Calculated properties

Calculations on an O atom (bonded to 3 In; 3.09 Å from the defect) at an O vacancy holding one H (charge +1; as H on metal; the missing O was bonded to 1 In and 2 Ga; nearest metals Ga at 1.5 Å, Ga at 2.0 Å, In at 2.5 Å, In at 3.2 Å and Ga at 3.6 Å) in amorphous InGaZnO4 (cooled at 3 K/ps) with r²SCAN (remark: not checked against measurements; a learned potential made the glass; includes a lasting rearrangement of the glass; without the cell's charged background, about 0.2 eV higher per unit of positive charge; with the core hole its sign may differ) yield an O 1s binding energy shift without final-state effects, relative to the O average in the defect-free film of -0.55 eV and an initial-state ΔBE(O 1s) vs. the same atom without the defect of 0.15 eV.